EV93 gives orthorhombic Fe6CoNi5Pt2 (Amm2) a net magnetization of 1.6 Bohr magnetons per atom.
DFT-LDA gives SnGe13C2 (Cm) a N(E) within ~0.4 eV of EF of 0.130 states/eV per atom.